Calculated properties

With r²SCAN+rVV10, we obtain for a surface Hf atom (bonded to 6 O, and to Cl of the adsorbate; 1.7 Å below the adsorbate-free surface's top heavy atom; one of 2 alike) beside the adsorbed product of the step O-H* + HfCl4 → O-HfCl3* + HCl on (-111)-oriented monoclinic HfO2 after surface hydroxylation (2.3 × 10¹⁴ terminal and 2.3 × 10¹⁴ bridging OH groups/cm²) (coverage 0.76 × 10¹⁴ cm⁻²) (remark: the product may have lower forms) a shortest Hf-O bond distance of 1.99 Å, a d_max(Hf–O) of 2.27 Å and a Hf–Cl(ads) bond length of 2.69 Å.